Calculated properties

RhAl (Pm-3m), free-standing 1.12 nm thick (111) film, 13 atomic layers, both faces Al-terminated, 300 K, current along [1-21] | RPBE on rescaled r2SCAN geometries (remark: not checked against measurements) | width-normalized ballistic conductance at ΔE_F = -0.2 eV: 8.30 G₀/nm | width-normalized ballistic conductance at ΔE_F = -0.1 eV: 8.38 G₀/nm | width-normalized ballistic conductance at ΔE_F = +0.1 eV: 7.32 G₀/nm | width-normalized ballistic conductance at ΔE_F = +0.2 eV: 5.38 G₀/nm
Cu (Fm-3m), free-standing 3.04 nm thick (100) film, 17 atomic layers, 300 K, current along [001] | PBEsol on rescaled r2SCAN geometries (remark: not checked against measurements) | ballistic electrical conductance per unit transverse length: 42.8 G₀/nm | area-specific ballistic conductance G_bal/A: 1.09 ×10¹⁵ S/m² | ballistic conductance per area normalized to the bulk value: 0.979 | ratio of electrical conductivity to that of the bulk for a common constant relaxation time: 0.951
moly disilicide (I4/mmm), free-standing (001) slab, 3.13 nm thick,, 24 atomic layers, both faces Si-terminated and cut 1.29 Å above the next Mo layer, 300 K, current along [010] | PBEsol + non-self-consistent spin-orbit coupling on rescaled r2SCAN geometries (remark: not checked against measurements) | ballistic electrical conductance per unit transverse length: 7.32 G₀/nm | area-specific ballistic conductance G_bal/A: 0.182 ×10¹⁵ S/m² | ballistic conductance per area normalized to the bulk value: 1.55 | ratio of electrical conductivity to that of the bulk for a common constant relaxation time: 1.28
copper dialuminide (I4/mcm), free-standing (110) slab, 0.99 nm thick,, 9 atomic layers, both faces Al-terminated and cut 1.35 Å above the next Al layer, with 4.9 F atoms/nm² adsorbed in an ordered layer on the top face, 300 K, current along [1-1-1] | PBEsol on rescaled r2SCAN geometries (remark: not checked against measurements) | width-normalized ballistic conductance at ΔE_F = -0.2 eV: 7.88 G₀/nm | width-normalized ballistic conductance at ΔE_F = -0.1 eV: 7.82 G₀/nm | width-normalized ballistic conductance at ΔE_F = +0.1 eV: 7.08 G₀/nm | width-normalized ballistic conductance at ΔE_F = +0.2 eV: 6.83 G₀/nm